Computed values

CoNi3Si8 (Pmmm); DFT (PBEsol); a-axis lattice constant: 3.787 angstrom; b-axis length: 5.354 angstrom; unit cell dimension c: 7.570 angstrom
hexagonal MoSeTe (P-6m2, hexagonal), As at the Te position, doped with 12.5% arsenic and biaxially strained by +1% in the (0001) plane; rev-vdW-DF2; a-axis lattice constant: 3.449 angstrom; mean distance between the dopant and its 3 nearest neighbours: 2.531 angstrom; per-atom volume change ΔV/V0: -1.411 %
bct C (I4/mmm); DFT-LDA; a-axis lattice constant: 4.330 angstrom; unit cell dimension c: 2.484 angstrom
hexagonal Ta3NbSe8 (P-6m2, hexagonal), I at the Se position (site 3 of 4), with 4.17% iodine; PBE+D3(BJ); a-axis lattice constant: 3.434 angstrom; unit cell dimension c: 24.75 angstrom; mean distance between the dopant and its 3 nearest neighbours: 2.814 angstrom; per-atom volume change ΔV/V0: 1.683 %
GeSi5N8 (Pm); DFT (PBE); a-axis lattice constant: 7.721 angstrom; b-axis length: 2.957 angstrom; unit cell dimension c: 7.745 angstrom
trigonal HfTe2 (hafnium ditelluride) (P-3m1, trigonal), Ti at the Hf position, sublattice concentration 1/9; PBE+D3(BJ); a-axis lattice constant: 3.858 angstrom; unit cell dimension c: 6.540 angstrom; mean distance between the dopant and its 6 nearest neighbours: 2.798 angstrom; per-atom volume change ΔV/V0: -1.349 %
anti-Th3P4-type La4Bi3; DFT (PBE); a-axis lattice constant: 9.886 angstrom
Ge3Si3N8 (P-6), O substituting for N (next to 3 Ge), 4.17% O; DFT (PBEsol); a-axis lattice constant: 7.876 angstrom; unit cell dimension c: 3.001 angstrom; mean distance between the dopant and its 3 nearest neighbours: 1.918 angstrom; per-atom volume change ΔV/V0: 1.164 %